Simulation summary

* In-Ga-O in the amorphous phase (In:Ga at. ratio 1:2), Ga atom (bonded to 5 O; 3.47 Å from the defect) at an O vacancy with two H 3.5 and 4.1 Å away (charge 0; as two H on metals; the missing O was bonded to 1 In and 2 Ga; the metals nearest to the vacant site are Ga at 2.0 Å, In at 2.0 Å, Ga at 2.3 Å, In at 3.0 Å and In at 3.5 Å): LAK on r²SCAN geometries (remark: such values missed their lab check; a learned potential made the glass) quadrupole coupling C_Q of ⁷¹Ga 14.3 MHz
* titanium diboride [P6/mmm], solute Mg atoms, rich limits set by the pure elements or spontaneous vacancies, ignoring other compounds: optB86b-vdW on r²SCAN geometries (remark: the same calculation in r2SCAN missed its lab check; may not be converged with the cell's size; this route is in doubt) equilibrium activation energy of diffusion by Ti vacancies, from its most stable site (Ti-rich) 11.06 eV, equilibrium activation energy of diffusion by Ti vacancies, from its most stable site (B-rich) 7.77 eV
* amorphous Nb2O5, reaction Nb-O + NH3 → Nb-NH2 + H-O of one molecule with one Nb-O bond, at one 2.05 Å bond picked as typical, with the attacked Nb bonded to 7 O, and the leaving O to 2 Nb at an angle of 110° to the bond: r²SCAN on r²SCAN+rVV10 geometries (remark: the same calculation in r2SCAN+rVV10 missed its lab check on reaction energies; a learned potential made the glass; other bonds change too; the search is unsure in glasses with a metal; the attacked bond doesn't fully break) reaction energy (from the free gas and the empty glass, negative if favourable) 0.52 eV
* monoclinic hafnium oxide, complex formed by H at an interstitial site and S substituting for O (H_i–S_O), on the O site with 3 Hf neighbours at a mean 2.08 Å, net spin 0 μB at charge +3 and 1 μB at charge +2: r2SCAN meta-GGA (remark: it has rearranged away from the named sites; one charge is never the lowest (negative U); the host also self-traps holes; such energies were too low in their lab check) vertical photoionization energy (hole release from charge +3) 3.65 eV
* a-InGaZnO (In:Ga:Zn = 3:1:1), Ga atom (bonded to 4 O; 2.88 Å from the defect) at interstitial H (charge -1; as a hydroxyl; nearest metals Ga at 2.4 Å, In at 2.5 Å, In at 2.6 Å, Ga at 2.9 Å and In at 3.1 Å): HSE06 on r²SCAN geometries (remark: such values missed their lab check; a learned potential made the glass; it may ionize in a larger cell; metals trap two of the electrons, and in HSE06 such forms are almost never as stable as charge +1; includes a lasting rearrangement of the glass) quadrupole coupling C_Q of ⁷¹Ga -19.5 MHz
* a free-standing (010) film of 10 cation layers cut from θ (C2/m) Al2O3, indexed on a 11.8 × 2.9 × 5.6 Å cell, with 3 H2O taken up on each face per 64 Å² cell: r²SCAN+rVV10 (remark: the same calculation in HSE06 missed its lab check; sensitive to the arrangement of H; the k-mesh can miss a band edge) ionisation energy (from the bulk band edge, mean of both faces) 7.40 eV
* magnesium oxide, complex formed by Sc substituting for Mg and Al substituting for Mg (Sc_Mg–Al_Mg), charge +1, spin 1/2, about C2v symmetry, nucleus: Al with 6 O at 1.93 to 1.99 Å, part of the defect, 3.02 Å from the atom with the most spin: PBEsol on HSE06 geometries quadrupole coupling eQVzz/h of ²⁷Al 1.95 MHz, net spin on the atom (in its Voronoi cell) 0.015 electrons
* Ga-Zn-O in the amorphous phase (Ga:Zn at. ratio 1:5), O atom (bonded to 4 Zn; 2.89 Å from the defect) at an O vacancy holding one H (charge -1; as H on metal; the missing O was bonded to 4 Zn; nearest metals Zn at 1.9 Å, Zn at 2.0 Å, Zn at 2.1 Å, Zn at 2.2 Å and Zn at 3.4 Å): r2SCAN meta-GGA (remark: not checked against measurements; a learned potential made the glass; it may ionize in a larger cell; metals trap two of the electrons, and in HSE06 such forms are almost never as stable as charge +1; without the cell's charged background, about 0.2 eV higher per unit of positive charge; with the core hole its sign may differ) initial-state O 1s binding-energy shift (relative to its element's mean in the defect-free film) -0.20 eV, initial-state O 1s binding-energy shift (relative to the same atom without the defect) -0.12 eV